Computed values

crystal, system, functional, remark, minimum eigenvalue of the total (electronic + ionic) dielectric tensor, second-largest eigenvalue of the total (electronic + ionic) dielectric tensor, highest principal value of the static permittivity tensor
rutile-phase TiO2 containing 2 Y in place of Ti and 1 vacant O site per 8 formula units, "lowest arrangement found, stress-free, space group Imm2, the ideal rutile cell's axes a ≤ b, single domain at 0 K and fixed strain", LDA, the same calculation in r2SCAN+rVV10 missed its lab check; undoped rutile TiO2 comes out much too soft, 13.9, 39.6, 43.8
perovskite modification of CaZrO3, "(001) film at 0% biaxial strain, space group Pnma, pseudocubic axes a ≤ b, single domain at 0 K and fixed strain", LDA, not checked against measurements, 27.2, 28.6, 57.6
TiO2 (rutile), "(111) film strained 50% of the way to the lattice of IrO2, space group C2/m, the ideal rutile cell's axes a ≤ b, single domain at 0 K and fixed strain", LDA, the same calculation in r2SCAN+rVV10 missed its lab check; its symmetry isn't settled; undoped rutile TiO2 comes out much too soft, 109, 245, 489
rutile TiO2 with 1 Y for Ti and 1 interstitial Li in 8 formula units, "lowest arrangement found, stress-free, space group P1, the ideal rutile cell's axes a ≤ b, single domain at 0 K and fixed strain", r2SCAN+rVV10 with PBEsol's Born charges and ε∞, "this method missed its lab check; the cell is polar, so this may be a frozen ferroelectric's response; undoped rutile TiO2 comes out much too soft", 20.5, 68.1, 77.0
rutile-phase TiO2 containing 2 La in place of Ti and 2 Cl in place of O per 8 formula units, "lowest arrangement found, stress-free, space group P1, the ideal rutile cell's axes a ≤ b, single domain at 0 K and fixed strain", LDA, the same calculation in r2SCAN+rVV10 missed its lab check; the rutile cell is probably only metastable; the rutile cell is partly reconstructed; undoped rutile TiO2 comes out much too soft, 11.7, 23.0, 42.2
rock-salt MgO with 2 Be for Mg in 16 formula units, "lowest arrangement found, stress-free, space group Cc, pseudocubic axes a ≤ b ≤ c, single domain at 0 K and fixed strain", LDA, "the same calculation in r2SCAN+rVV10 missed its lab check; r2SCAN+rVV10 misses the rise in permittivity seen in real (Be,Mg)O films", 9.24, 9.91, 10.1
perovskite SrTiO3 with 4 Ca for Sr in 8 formula units, "one quasi-random cell, (111) film at 0% biaxial strain, space group P1, pseudocubic axes a ≤ b ≤ c, single domain at 0 K and fixed strain", r2SCAN+rVV10 with PBEsol's Born charges and ε∞, "this method missed its lab check; the perovskite cell's tilts and polarity may come from its cation order; a very soft mode makes the permittivity uncertain normal to the film; the cell is polar, so this may be a frozen ferroelectric's response; omits the quantum motion that keeps real SrTiO3 non-polar", 42.8, 161, 510
perovskite modification of SrZrO3, "(110) film at -2% biaxial strain, space group Pnma, pseudocubic axes a ≤ b, single domain at 0 K and fixed strain", r2SCAN+rVV10 with PBEsol's Born charges and ε∞, not checked against measurements, 26.1, 27.9, 34.2
rock-salt MgO with 4 Be for Mg in 16 formula units, "one quasi-random cell, (001) film at +2% biaxial strain, space group P1, pseudocubic axes a ≤ b, single domain at 0 K and fixed strain", LDA, "the same calculation in r2SCAN+rVV10 missed its lab check; r2SCAN+rVV10 misses the rise in permittivity seen in real (Be,Mg)O films", 8.52, 10.2, 12.0
TiO2 (rutile), "(111) film strained 50% of the way to the lattice of RuO2, space group C2/m, the ideal rutile cell's axes a ≤ b, single domain at 0 K and fixed strain", LDA, the same calculation in r2SCAN+rVV10 missed its lab check; its symmetry isn't settled; undoped rutile TiO2 comes out much too soft, 109, 298, 399
Zr-substituted perovskite BaTiO3 (4 Zr on Ti sites per 8 formula units), "one quasi-random cell, stress-free, space group Cc, pseudocubic axes a ≤ b ≤ c, single domain at 0 K and fixed strain", r2SCAN+rVV10 with PBEsol's Born charges and ε∞, "this method missed its lab check; the cell is polar, so this may be a frozen ferroelectric's response", 62.7, 71.6, 74.6
lanthanum- and fluorine-doped TiO2 anatase (2 La in place of titanium and 2 F in place of oxygen in 8 formula units), "lowest arrangement found, stress-free, space group P-1, the ideal anatase cell's axes a ≤ b, single domain at 0 K and fixed strain", LDA, the same calculation in r2SCAN+rVV10 missed its lab check; the anatase cell is partly reconstructed, 20.1, 38.3, 55.9